Hg2Zn3S4Se (Imm2), (010) surface, 4.0 Å film by r2SCAN+D4 -> IP 5.46 eV
Al2NP (P3m1), (11-20) surface, 5.2 Å film by DFT-PBE -> IP 5.54 eV
Cs2GeCl6, (111) film, approx. thickness 11 Å, Cu instead of the outermost Cs by DFT-PBE -> IP 6.74 eV
In2AlSb2As (Imm2), (010) surface, 19.9 Å film by DFT-PBEsol -> IP 4.59 eV
trirutile-type Li2TiF6(001) surface, 18.1 Å thick film by DFT-HSE06 -> IP 9.98 eV
lithium niobite (LiNbO2), (11-20) surface plane, 7.3 Å thick film by DFT-PBEsol -> IP 3.13 eV
Sb2Te2Se, sheet by HSE06@PBE -> IP 5.19 eV
KSr2AsI2 (P-6m2), (11-20) surface, 6.7 Å film by HSE06@PBE -> IP 2.97 eV
InGaSe2 (No. 186), sheet, 2 ML by DFT (LDA) (remark: doubtful) -> IP 5.43 eV
PtS2 (P-3m1), sheet, 3 layers by PBE+D3(BJ) -> IP 5.40 eV
ferroelectric orthorhombic ZrO2(100) surface, 7.9 Å thick film by PBE0@PBE (remark: doubtful: a label or description may not fit the structure that was computed) -> IP 8.92 eV
Ga4Te2SeS, sheet by DFT-PBE (remark: doubtful) -> IP 5.51 eV
Hg3S2Se(100) surface (No. 119), 6.3 Å thick film by DFT-PBEsol -> IP 5.39 eV
YScAlN3(11-20) surface (No. 156), 9.5 Å thick film by DFT-HSE06 -> IP 3.70 eV
AlPO4 (I-4), (100) surface, 10.1 Å film by TPSS -> IP 8.44 eV
Ba3GaN3(0001) surface (No. 176), 14.2 Å thick film by LAK -> IP 2.96 eV
MgCd2Zn2Te5(11-20) surface (No. 160), 4.5 Å thick film by DFT-PBEsol -> IP 5.49 eV
GeSiO4(110) surface (No. 20), 10.2 Å thick film by DFT-PBE -> IP 8.34 eV
AlGaN2(100) surface (No. 115), 4.7 Å thick film by DFT-PBEsol -> IP 5.39 eV
TiNI, sheet by DFT (LDA) -> IP 5.57 eV
InAl4P5 (R3m), (11-20) surface, 3.9 Å film by PBE+D3(BJ) -> IP 6.18 eV
NaCl-type CaTe(110) surface, 6.7 Å thick film by DFT-HSE06 -> IP 4.35 eV
Hf3ZrS5Se3 (No. 6), sheet, 1L by rev-vdW-DF2 -> IP 6.15 eV
SnSSe (No. 12), sheet, 2 ML by PBE+D3 -> IP 6.14 eV